With r2SCAN+rVV10, we obtain for the reaction H(g) + H* → H2(g) (abstraction by a radical) at a surface Si atom on H-covered Si(001)-2×1, strained by −1.5% in its plane (2.29 nm² cell) (remark: this method missed its lab check on barriers; no saddle was found) a barrier height with respect to the start of the path of 0.00 eV.
With ωB97M-V//r2SCAN+rVV10, we obtain for the etch step (*O)2SiF2 + H2O(g) → (*O)SiF2(OH) + *OH (H2O breaking the Si-O back bond) on a-SiO<sub>2</sub> surface, OH coverage 4.1 nm⁻² (initial bond lengths at one Si site: Si–F 1.58 and 1.58 Å, Si–O 1.59 and 1.61 Å, cell area 1.45 nm²) (remark: r2SCAN+rVV10 missed its lab check on barriers; one patch of a glass that a learned potential made; one site of one small amorphous model; the reference surface relaxed to a lower form; the surface is metastable, as it has a lower form) an activation energy E<sub>a</sub>, referenced to the adsorbed state of 1.15 eV, a transition-state energy relative to the separated reactants of 0.75 eV, a reverse activation barrier, E<sub>a</sub>,rev of 0.95 eV and an overall barrier (largest rise from any state to a later one) of 1.15 eV.
Calculations on the reaction C2H2(g) → C2H2* (addition to dangling bonds; one C atom bonds to each site) at the two atoms of one dimer (bare Ge and bare Ge) on Si(001)-(2×1) with all other surface sites capped by Cl (2.36 nm² supercell) with rev-vdW-DF2//r2SCAN+rVV10 (remark: r2SCAN+rVV10 missed its lab check on barriers) yield an E<sub>a</sub> (relative to the adsorbed state) of 0.23 eV, a transition-state energy relative to the separated reactants of -0.44 eV and a barrier for the reverse reaction of 1.49 eV.
With ωB97M-V//r2SCAN+rVV10, we obtain for the reaction N-H* + Ge2H6 → N-GeH2(GeH3)* + H2 on a-Si<sub>3</sub>N<sub>4</sub> with an areal density of 4.3 per nm² for NH<sub>2</sub> and 4.3 per nm² for NH (surface cell area 1.16 nm²) (remark: r2SCAN+rVV10 missed its lab check on barriers; its edge-sharing tetrahedra may be unusually reactive; one patch of a glass that a learned potential made; the slab has a lower form) an activation energy E<sub>a</sub> referenced to the adsorbed state of 2.05 eV and a transition-state energy relative to the separated reactants of 1.48 eV.
Calculations on the reaction O-H* + HfCpCl3 → O-HfCl3* + CpH (HfCpCl3 = trichloro(cyclopentadienyl)hafnium) on amorphous HfO<sub>2</sub> surface bearing 6.7 OH groups per nm² (surface cell area 1.19 nm²) with rev-vdW-DF2//r2SCAN+rVV10 (remark: r2SCAN+rVV10 missed its lab check on barriers; one patch of a glass that a learned potential made) yield an activation energy E<sub>a</sub> referenced to the adsorbed state of 1.04 eV and a transition-state energy relative to the separated reactants of -0.91 eV.